Simulation summary

At the WC level, an Au atom occupying a Fe lattice site in double perovskite Ba2FeWO6 in Fm-3m, No. 225 (1-in-4 replacement) shows a mean density of states in a window of roughly ±0.4 eV centred on E_F of 0.280 states/eV per atom, a total spin magnetic moment of the cell of 12.63 Bohr magnetons and a highest spin moment of any atom of 3.765 Bohr magnetons.
At the HSEsol level, a Zr atom occupying a Ti lattice site in TiMoGe4 in C2/m, No. 12 (1-in-6 replacement) shows a mean density of states in a window of roughly ±0.4 eV centred on E_F of 0.272 states/eV per atom.
According to r²SCAN+SOC, a Mg atom occupying a Hf lattice site in δ-hafnium nitride (1-in-27 replacement) has a mean density of states in a window of roughly ±0.4 eV centred on E_F of 0.256 states/eV per atom.
According to PBEsol, In substituting for Al (next to 7 Al and 5 W) in W2MoAl8 in C2/m (1 in 24) (remark: doubtful: the average over energy may be far from the value at the Fermi level itself, and can even change the other way) has a mean density of states in a window of roughly ±0.4 eV centred on E_F of 0.220 states/eV per atom.